Crystal; Space group; Theory; Remark; Result
monoclinic CoGe; C2/m; r2SCAN + Boltzmann transport; this method missed its lab check; "phonon-limited resistivity at 295 K, xx component, along a 50.6 μΩ-cm; electron–phonon-limited resistivity ρyy(295 K) along b 6.17 μΩ-cm; intrinsic (phonon) electrical resistivity ρzz at 295 K 36.1 μΩ-cm; off-diagonal xz component of the phonon-limited resistivity tensor at 295 K 0.574 μΩ-cm; directionally averaged electron-phonon resistivity at 295 K 14.3 μΩ-cm"
CoPtO2; R-3m; RPBE + Boltzmann transport; the same calculation in r2SCAN missed its lab check; "phonon-limited electrical resistivity along a at 295 K 3.13 μΩ-cm; ρph along the c axis at 295 K 954 μΩ-cm; directionally averaged electron-phonon resistivity at 295 K 4.68 μΩ-cm"